DFT results

Task: estimate the r2SCAN+rVV10 result for monoclinic LiSrYSe<sub>3</sub> in C2/m.
Answer: heat of formation -2.1 eV/atom